With DFT-HSE06, we obtain for N on C's site with added H near the interface of SiO2 on 4H-SiC(11-20) (2.4 Å into the 4H-SiC from interface 1) (remark: one site in one model; a metastable level; the passivant doesn't stay bonded at the defect; this method missed its lab check) a transition level above valence band of 4H-SiC (+1/0) of 0.10 eV.
Calculations on the point defect Sc_C in 4H-silicon carbide (P6_3mc) (Wyckoff 2b site with 4 Si neighbours, mean distance 1.88 Å, under the most favourable growth conditions, Δμ_Sc = -1.22 eV and Δμ_C = -0.06 eV relative to the elemental phases) with r2SCAN with HSE06 band edges (remark: not converged with the cell's size; not checked against measurements) yield a formation energy with Fermi level at valence band top (charge +2) of 5.96 eV, a formation energy with Fermi level at valence band top (charge +1) of 7.04 eV, a formation energy with Fermi level at valence band top (charge -1) of 12.82 eV, a formation energy with Fermi level at valence band top (charge -2) of 16.30 eV and a formation energy with Fermi level in mid gap of 8.61 eV.